First-principles data

Task: estimate the DFT-r2SCAN result for As$_{4}$HfNi$_{3}$PdZr$_{2}$ (#6).
Answer: volume per atom 16.5 Å³ per atom

Task: estimate the r²SCAN+rVV10 result for KNpPdSe$_{3}$ (#63).
Answer: number of 3p electrons per potassium atom in filled states 6.0, occupied K 3p band center relative to the Fermi level -13.86 eV, number of 4d electrons per palladium atom in filled states 9.1, occupied Pd 4d band center relative to the Fermi level -2.61 eV, number of 6d electrons per neptunium atom in filled states 2.4 and number of 5f electrons per neptunium atom in filled states 4.0